With HSE06, we obtain for Co on Si's site near the interface of pseudomorphic Si0.75Ge0.25 on Si(001) (2.1 Å deep in Si0.75Ge0.25, measured from interface 1, 4-fold coordinated by Si) (remark: one site in one model) a transition level above valence band of Si0.75Ge0.25 (0/-1) of 0.31 eV, a transition level below conduction band of Si0.75Ge0.25 (0/-1) of 0.60 eV, a transition level above valence band of Si (0/-1) of 0.57 eV, a transition level below conduction band of Si (0/-1) of 0.55 eV, a transition level above valence band of Si0.75Ge0.25 (-1/-2) of 0.69 eV and a transition level below conduction band of Si0.75Ge0.25 (-1/-2) of 0.22 eV.

Calculations on interstitial hydrogen near the SiO2-on-Si0.75Ge0.25(001) interface, Si0.75Ge0.25 strained to Si (amorphous SiO2 layer, 0.9 Å away from interface 2, bonded to 1 oxygen when the charge is +1 and to 1 silicon when it is -1) with r2SCAN (remark: one site in one model; its rebonding leaves an atom further out short of a bond; the same calculation in HSE06 missed its lab check) yield a transition level above valence band of Si0.75Ge0.25 (+1/0) of 0.18 eV.

Calculations on V_Si near the interface of HfO2 over SiO2 on Si0.75Ge0.25(001) biaxially strained to Si (IF 4, lower (001) Si0.75Ge0.25 face against SiO2, depth 4.5 Å in Si0.75Ge0.25, NN: 1 Ge, 3 Si) with TASK (remark: one site in one model; one charge is only metastable; includes a wider rearrangement of the stack; not converged with the cell's size; the same calculation in HSE06 missed its lab check) yield a transition level above valence band of Si0.75Ge0.25 (+2/+1) of -0.50 eV and a transition level above valence band of Si0.75Ge0.25 (+1/0) of -0.20 eV.